Computed values

Q: What does rev-vdW-DF2 give for Mo–ligand bond cleavage in Mo((CH3)3CN)(N(CH3)2)* yielding Mo(N(CH3)2)* + (CH3)3CN* on Mo(321) (remark: this method missed its lab check; a ligand is bound by another atom than usual)?
A: The activation barrier relative to the adsorbed reactant is 0.65 eV.

Q: What does optB88-vdW//rev-vdW-DF2 give for the reaction Ru(cymene)(chd)* → Ru(cyclo[CH2CHCHCHCHCH])(cymene)* + H* on Ru(10-15) (chd: 1,3-cyclohexadiene, cymene: p-cymene) (remark: the same calculation in rev-vdW-DF2 missed its lab check)?
A: The activation barrier relative to the adsorbed reactant is 0.15 eV and the apparent activation energy relative to the gas-phase reactant is -5.35 eV.